DFT results

PbTiO3 crystallized in a perovskite lattice ((111) film at +2% biaxial strain, space group Cm, pseudocubic axes a ≤ b ≤ c, single domain at 0 K and fixed strain) was studied in GGA-PBEsol (remark: the same calculation in r2SCAN+rVV10 missed its lab check; the cell is polar, so this may be a frozen ferroelectric's response), where its cross-plane relative permittivity εr from the D–E chord between ±1 MV/cm equals 143, its electric-field-induced polarisation at 1 MV/cm along the stiffer of the two film-normal directions equals 11.84 μC/cm² and its dielectric energy storage density under 1 MV/cm perpendicular to the film for the stiffer field sign equals 5.78 J/cm³.
the 8-formula-unit perovskite BaZrO3 cell containing 1 Y in place of Zr and 1 H on interstitial sites (most stable configuration found, fully relaxed, P1 symmetry, pseudocubic a ≤ b ≤ c, clamped single-domain values at 0 K) was studied in GGA-PBEsol (remark: not checked against measurements; the cell is polar, so this may be a frozen ferroelectric's response), where its large-signal εr (E ∥ b, ±1 MV/cm) equals 61.0, its induced polarisation along the b axis at 1 MV/cm, in the stiffer sense equals 5.22 μC/cm², its energy storage density at 1 MV/cm along b, in the stiffer direction equals 2.58 J/cm³, its b-axis polarisation at 1 MV/cm relative to zero field (softer sense) equals 5.41 μC/cm² and its volumetric capacitive energy density at 1 MV cm⁻¹ along b, for the field sign giving the larger induced polarization equals 2.69 J/cm³.
Ca/Hf co-doped SrTiO3 perovskite (1 Ca replacing Sr and 1 Hf replacing Ti per 8 f.u.) (1 SQS cell, unstressed, sp. gr. P1, apc ≤ bpc ≤ cpc, monodomain, 0 K, const. strain) was studied in GGA-PBEsol (remark: the same calculation in r2SCAN+rVV10 missed its lab check; the perovskite cell's tilts and polarity may come from its cation order; seems to include a switch that may be irreversible; the cell is polar, so this may be a frozen ferroelectric's response; omits the quantum motion that keeps real SrTiO3 non-polar), where its large-signal εr (E ∥ b, ±1 MV/cm) equals 203, its induced polarisation along the b axis at 1 MV/cm, in the stiffer sense equals 8.26 μC/cm², its energy storage density at 1 MV/cm along b, in the stiffer direction equals 3.68 J/cm³, its b-axis polarisation at 1 MV/cm relative to zero field (softer sense) equals 27.50 μC/cm² and its volumetric capacitive energy density at 1 MV cm⁻¹ along b, for the field sign giving the larger induced polarization equals 7.02 J/cm³.
Within r²SCAN+rVV10 with PBEsol's Born charges and ε∞, rutile TiO2 with 1 Sr for Ti and 1 O vacancy in 12 formula units (lowest arrangement found, stress-free, space group P1, the ideal rutile cell's axes a ≤ b, single domain at 0 K and fixed strain) (remark: this method missed its lab check; the rutile cell is probably only metastable; the rutile cell is partly reconstructed; the rutile cell can't hold a distortion that may lower it; the cell is polar, so this may be a frozen ferroelectric's response; undoped rutile TiO2 comes out much too soft) is found to have a large-signal εr (E ∥ b, ±1 MV/cm) of 67.8, an induced polarisation along the b axis at 1 MV/cm, in the stiffer sense of 5.81 μC/cm², an energy storage density at 1 MV/cm along b, in the stiffer direction of 2.90 J/cm³, a b-axis polarisation at 1 MV/cm relative to zero field (softer sense) of 6.02 μC/cm² and a volumetric capacitive energy density at 1 MV cm⁻¹ along b, for the field sign giving the larger induced polarization of 3.03 J/cm³.
perovskite SrZrO3 with 1 Ga for Zr and 1 F for O in 8 formula units (lowest arrangement found, stress-free, space group P1, pseudocubic axes a ≤ b ≤ c, single domain at 0 K and fixed strain) was studied in r²SCAN+rVV10 with PBEsol's Born charges and ε∞ (remark: not checked against measurements; the cell is polar, so this may be a frozen ferroelectric's response), where its dielectric constant along c between fields of ±1 MV/cm equals 34.3, its induced polarization at 1 MV/cm in the stiffer direction along the c axis equals 2.94 μC/cm², its dielectric energy density at 1 MV/cm along the stiffer of the ±c directions equals 1.46 J/cm³, its induced polarization P_ind at E = 1 MV/cm (along c, softer polarity) equals 2.95 μC/cm² and its energy storage density at 1 MV/cm in the softer direction along the c axis equals 1.48 J/cm³.
Within r²SCAN+rVV10 with PBEsol's Born charges and ε∞, the 8-formula-unit perovskite BaZrO3 cell containing 1 Y and 1 Nb in place of Zr atoms (most stable configuration found, fully relaxed (zero stress), space group P4/m, a ≤ b ≤ c in pseudocubic setting, single domain, clamped, 0 K) (remark: not checked against measurements) is found to have a large-signal εr (E ∥ b, ±1 MV/cm) of 79.6, an induced dipole moment per unit volume along b in a 1 MV/cm field of 6.96 μC/cm² and an ESD at 1 MV/cm along b of 2.98 J/cm³.
Zn-substituted CaTiO3 perovskite (1 Zn replacing Ti, 1 O vacancy, 8-f.u. cell) (most stable configuration found, fully relaxed, P1 symmetry, pseudocubic a ≤ b ≤ c, clamped single-domain values at 0 K) was studied in GGA-PBEsol (remark: the same calculation in r2SCAN+rVV10 missed its lab check; the cell is polar, so this may be a frozen ferroelectric's response; r2SCAN+rVV10 overestimates undoped CaTiO3's permittivity), where its large-signal εr (E ∥ b, ±1 MV/cm) equals 128, its induced polarisation along the b axis at 1 MV/cm, in the stiffer sense equals 8.29 μC/cm², its energy storage density at 1 MV/cm along b, in the stiffer direction equals 3.52 J/cm³, its b-axis polarisation at 1 MV/cm relative to zero field (softer sense) equals 14.23 μC/cm² and its volumetric capacitive energy density at 1 MV cm⁻¹ along b, for the field sign giving the larger induced polarization equals 4.99 J/cm³.
Within GGA-PBEsol, rock-salt MgO:Ti,Li with 1 Ti_Mg and 2 Li_Mg in 16 formula units (most stable configuration found, fully relaxed (zero stress), space group I4/mmm, a ≤ b ≤ c in pseudocubic setting, single domain, clamped, 0 K) (remark: not checked against measurements; r2SCAN+rVV10 misses the rise in permittivity seen in real (Be,Mg)O films) is found to have a dielectric constant along c between fields of ±1 MV/cm of 13.7, a field-induced polarization at 1 MV/cm along the c axis of 1.13 μC/cm² and a volumetric capacitive energy density at 1 MV cm⁻¹ along c of 0.56 J/cm³.
Within LDA, Hf-site-substituted SrHfO3 in the perovskite structure (1 Ge per 8 f.u.) (P-1 symmetry, cell clamped at its zero-stress size and shape, pseudocubic a ≤ b ≤ c, single domain, T = 0 K) (remark: not checked against measurements; functionals give different space groups) is found to have a large-signal εr (E ∥ b, ±1 MV/cm) of 31.2, an induced dipole moment per unit volume along b in a 1 MV/cm field of 2.67 μC/cm² and an ESD at 1 MV/cm along b of 1.33 J/cm³.
Zr-site-substituted BaZrO3 in the perovskite structure (4 Sn per 8 f.u.) (one special quasirandom structure, stress-free geometry, space group P2/m, pseudocubic a ≤ b ≤ c, mechanically clamped single domain at 0 K) was studied in LDA (remark: not checked against measurements; its symmetry isn't settled), where its large-signal εr (E ∥ b, ±1 MV/cm) equals 29.3, its induced dipole moment per unit volume along b in a 1 MV/cm field equals 2.51 μC/cm² and its ESD at 1 MV/cm along b equals 1.25 J/cm³.
Ruddlesden-Popper-type Sr4Ti3O10 with tin substituting for 2 of the titanium atoms in 2 formula units (lowest-energy ordering found, zero-stress cell, space group P21/c, in-plane axes of the ideal RP cell labeled a ≤ b, single domain at 0 K under fixed strain) was studied in GGA-PBEsol (remark: the same calculation in r2SCAN+rVV10 missed its lab check; the Ruddlesden-Popper cell can't hold tilts that may lower it; functionals give different space groups), where its large-signal εr (E ∥ b, ±1 MV/cm) equals 117, its induced dipole moment per unit volume along b in a 1 MV/cm field equals 10.28 μC/cm² and its ESD at 1 MV/cm along b equals 4.47 J/cm³.
Within GGA-PBEsol, GdScO3 crystallized in a perovskite lattice ((111)-oriented single-domain P21/c film, misfit strain um = 0%, pseudocubic axes ordered a ≤ b ≤ c, 0 K, fixed-strain boundary conditions) (remark: not checked against measurements; functionals give different space groups) is found to have a cross-plane relative permittivity εr from the D–E chord between ±1 MV/cm of 27.3, a P(1 MV/cm) − P(0) along the film normal of 2.33 μC/cm² and a capacitive energy density at 1 MV/cm (E ⊥ film plane) of 1.16 J/cm³.
PrAlO3 crystallized in a perovskite lattice (R-3c symmetry, cell clamped at its zero-stress size and shape, pseudocubic a ≤ b ≤ c, single domain, T = 0 K) was studied in LDA (remark: not checked against measurements), where its large-signal εr (E ∥ b, ±1 MV/cm) equals 22.7, its induced dipole moment per unit volume along b in a 1 MV/cm field equals 1.92 μC/cm² and its ESD at 1 MV/cm along b equals 0.96 J/cm³.
Zn/La co-doped BaTiO3 perovskite (1 Zn replacing Ti and 2 La replacing Ba per 8 f.u.) (lowest-energy ordering found, stress-free Cm structure, pseudocubic setting with a ≤ b ≤ c, clamped single-domain response at 0 K) was studied in LDA (remark: the same calculation in r2SCAN+rVV10 missed its lab check; the cell is polar, so this may be a frozen ferroelectric's response), where its large-signal εr (E ∥ a, ±1 MV/cm) equals 171, its induced polarization along the a axis at 1 MV/cm for the stiffer field polarity equals 13.40 μC/cm², its energy-storage density W at E = 1 MV/cm (E ∥ a, stiffer sense) equals 4.99 J/cm³, its induced polarization along the a axis at 1 MV/cm for the softer field polarity equals 16.78 μC/cm² and its energy storage density at 1 MV/cm along the a axis, in the softer sense equals 5.36 J/cm³.
Within r²SCAN+rVV10 with PBEsol's Born charges and ε∞, Lu-doped rutile TiO2 with 1 Lu replacing Ti and 1 interstitial H per 16 formula units (lowest-energy configuration found, relaxed to zero stress, space group P1, ideal rutile axes with a ≤ b, single domain at 0 K and constant strain) (remark: this method missed its lab check; the rutile cell can't hold a distortion that may lower it; the cell is polar, so this may be a frozen ferroelectric's response; undoped rutile TiO2 comes out much too soft) is found to have a dielectric constant along c between fields of ±1 MV/cm of 256, an induced polarization at 1 MV/cm in the stiffer direction along the c axis of 17.45 μC/cm², a dielectric energy density at 1 MV/cm along the stiffer of the ±c directions of 7.75 J/cm³, an induced polarization P_ind at E = 1 MV/cm (along c, softer polarity) of 27.74 μC/cm² and an energy storage density at 1 MV/cm in the softer direction along the c axis of 10.93 J/cm³.
Within r²SCAN+rVV10 with PBEsol's Born charges and ε∞, perovskite SrZrO3 with 2 Gd for Sr and 1 Sr vacancy in 8 formula units (lowest arrangement found, stress-free, space group Pm, pseudocubic axes a ≤ b ≤ c, single domain at 0 K and fixed strain) (remark: not checked against measurements) is found to have a large-signal εr (E ∥ a, ±1 MV/cm) of 31.6, an induced polarization along the a axis at 1 MV/cm for the stiffer field polarity of 2.70 μC/cm², an energy-storage density W at E = 1 MV/cm (E ∥ a, stiffer sense) of 1.36 J/cm³, an induced polarization along the a axis at 1 MV/cm for the softer field polarity of 2.72 μC/cm² and an energy storage density at 1 MV/cm along the a axis, in the softer sense of 1.35 J/cm³.
Within GGA-PBEsol, the 8-formula-unit perovskite BaZrO3 cell containing 1 Mg and 1 W in place of Zr atoms (most stable configuration found, fully relaxed (zero stress), space group C2/m, a ≤ b ≤ c in pseudocubic setting, single domain, clamped, 0 K) (remark: not checked against measurements) is found to have a large-signal εr (E ∥ b, ±1 MV/cm) of 86.4, an induced dipole moment per unit volume along b in a 1 MV/cm field of 7.56 μC/cm² and an ESD at 1 MV/cm along b of 3.26 J/cm³.
Within LDA, perovskite SrZrO3 with 1 Y for Zr and 1 interstitial H in 8 formula units (lowest arrangement found, stress-free, space group P1, pseudocubic axes a ≤ b ≤ c, single domain at 0 K and fixed strain) (remark: not checked against measurements; the cell is polar, so this may be a frozen ferroelectric's response) is found to have a dielectric constant along c between fields of ±1 MV/cm of 32.9, an induced polarization at 1 MV/cm in the stiffer direction along the c axis of 2.80 μC/cm², a dielectric energy density at 1 MV/cm along the stiffer of the ±c directions of 1.39 J/cm³, an induced polarization P_ind at E = 1 MV/cm (along c, softer polarity) of 2.85 μC/cm² and an energy storage density at 1 MV/cm in the softer direction along the c axis of 1.43 J/cm³.
a perovskite BaZrO3 supercell of 8 formula units with 2 Ba replaced by Bi and another 1 Ba removed (most stable configuration found, fully relaxed (zero stress), space group P4mm, a ≤ b ≤ c in pseudocubic setting, single domain, clamped, 0 K) was studied in r²SCAN+rVV10 with PBEsol's Born charges and ε∞ (remark: not checked against measurements), where its large-signal εr (E ∥ b, ±1 MV/cm) equals 28.3, its induced dipole moment per unit volume along b in a 1 MV/cm field equals 2.42 μC/cm² and its ESD at 1 MV/cm along b equals 1.21 J/cm³.
Within r²SCAN+rVV10 with PBEsol's Born charges and ε∞, an anatase-based superlattice with TiO2 and SiO2 layers parallel to the (100) plane (2 and 1 cation planes in turn, stress-free, space group P1, the ideal anatase cell's axes, single domain at 0 K and fixed strain) (remark: this method missed its lab check) is found to have an out-of-plane εr between E = ±1 MV/cm of 26.9, an out-of-plane induced polarization at a field of 1 MV/cm, stiffer sense of 2.29 μC/cm², an energy density stored under 1 MV/cm along the superlattice normal, stiffer sense of 1.14 J/cm³, a polarization change ΔP from a field of 1 MV/cm perpendicular to the layers, in the softer sense of 2.30 μC/cm² and an energy storage density at E = 1 MV/cm perpendicular to the layers, softer sense of the field of 1.15 J/cm³.
Within LDA, rutile-structured TiO2 with Ti-site co-substitution of 1 Mg and 1 W per 16-f.u. supercell (lowest-energy supercell configuration found, free of stress, orthorhombic Fmm2, undistorted rutile cell axes a ≤ b, single domain at 0 K, clamped cell) (remark: the same calculation in r2SCAN+rVV10 missed its lab check; functionals disagree on how polar it is; undoped rutile TiO2 comes out much too soft) is found to have a dielectric constant along c between fields of ±1 MV/cm of 199, an induced polarization at 1 MV/cm in the stiffer direction along the c axis of 16.86 μC/cm², a dielectric energy density at 1 MV/cm along the stiffer of the ±c directions of 7.55 J/cm³, an induced polarization P_ind at E = 1 MV/cm (along c, softer polarity) of 18.26 μC/cm² and an energy storage density at 1 MV/cm in the softer direction along the c axis of 8.37 J/cm³.
Within GGA-PBEsol, the 8-formula-unit perovskite SrZrO3 cell containing 1 Sc and 1 Nb in place of Zr atoms (most stable configuration found, fully relaxed (zero stress), space group P-1, a ≤ b ≤ c in pseudocubic setting, single domain, clamped, 0 K) (remark: not checked against measurements) is found to have a dielectric constant along c between fields of ±1 MV/cm of 44.3, a field-induced polarization at 1 MV/cm along the c axis of 3.83 μC/cm² and a volumetric capacitive energy density at 1 MV cm⁻¹ along c of 1.87 J/cm³.
perovskite SrZrO3 with 2 Ta for Zr and 1 Sr vacancy in 8 formula units (lowest arrangement found, stress-free, space group P1, pseudocubic axes a ≤ b ≤ c, single domain at 0 K and fixed strain) was studied in LDA (remark: not checked against measurements; the cell is polar, so this may be a frozen ferroelectric's response), where its large-signal εr (E ∥ b, ±1 MV/cm) equals 39.8, its induced polarisation along the b axis at 1 MV/cm, in the stiffer sense equals 3.43 μC/cm², its energy storage density at 1 MV/cm along b, in the stiffer direction equals 1.73 J/cm³, its b-axis polarisation at 1 MV/cm relative to zero field (softer sense) equals 3.44 μC/cm² and its volumetric capacitive energy density at 1 MV cm⁻¹ along b, for the field sign giving the larger induced polarization equals 1.72 J/cm³.
Within GGA-PBEsol, rock-salt MgO:Sc with 2 Sc_Mg and 1 Mg vacancy in 16 formula units (lowest arrangement found, stress-free, space group Fmm2, pseudocubic axes a ≤ b ≤ c, single domain at 0 K and fixed strain) (remark: not checked against measurements; r2SCAN+rVV10 misses the rise in permittivity seen in real (Be,Mg)O films) is found to have a dielectric constant along c between fields of ±1 MV/cm of 12.4, a field-induced polarization at 1 MV/cm along the c axis of 1.01 μC/cm² and a volumetric capacitive energy density at 1 MV cm⁻¹ along c of 0.51 J/cm³.